Computed values

## In2TiF6 (C2/m), O on the F site (site 1 of 2), 1 in 18
r2SCAN results
total spin magnetic moment of the cell: 1 μ_B
highest spin moment of any atom: 0.266 μ_B

## (100)-oriented NiAuSn2 surface (Pmmn), 7.7 Å film
LDA results
density of electronic states g(E) within roughly 0.2 eV on either side of the Fermi level: 0.566 states/eV per atom

## BaSr2CaSe4 (P2/m), neutral Ca-on-Ba antisite, 32-atom cell
HSE06 results
calculated maximum gap around the Fermi energy: 3.019 eV
calculated energy gap between occupied and unoccupied states: 3.019 eV

## Cd3AsCl2Br (Pm), neutral Br vacancy, 28-atom cell, from the pure elements
r2SCAN+D4 results
remark: doubtful: it includes the strain energy of another functional's geometry
E_form: 3.8 eV